Computed values

At the PET-MAD-S 1.6 (machine-learned potential) level, the point defect Al(Si) (12-fold site) in Ti10Si7 (P-31m, trigonal) (sublattice concentration 1/14) shows a substitutional energy of 1.18 eV.
According to rVV10, La substituting for Am in AmSb (R-3m) (1 in 14) (remark: doubtful: it includes the strain energy of another functional's geometry) has a substitutional energy of -0.82 eV.
According to r2SCAN-L, the point defect Ag(Ru) in CaRuRhC2 (I-4m2, tetragonal) (sublattice concentration 1/5) (remark: doubtful: it includes the strain energy of another functional's geometry) has a substitutional energy of 2.20 eV.
At the AM05 level, the point defect Rh(Co) in TiIrCo4 (F-43m, cubic) (sublattice concentration 1/16) (remark: doubtful: it includes the strain energy of another functional's geometry) shows a substitutional energy of 0.51 eV.
At the HSE06 hybrid DFT level, Ag substituting for Sn in KSn2I5 (Fmmm) (1 in 8) shows a substitutional energy of 1.53 eV.
At the r2SCAN+SOC level, the point defect Ti(Zr) in Zr6PtPd (Pm-3, cubic) (sublattice concentration 1/24) (remark: doubtful: it includes the strain energy of another functional's geometry) shows a substitutional energy of 0.08 eV.
At the r2SCAN meta-GGA level, In substituting for Ge in kesterite Cu2ZnGeS4 (I-4) (1 in 4) shows a substitutional energy of -0.35 eV.
According to optB88-vdW, the point defect Ge(Sb) (next to 3 Ag) in Ba2AgAuSb2 (P-6m2, hexagonal) (sublattice concentration 1/8) has a substitutional energy of 1.12 eV.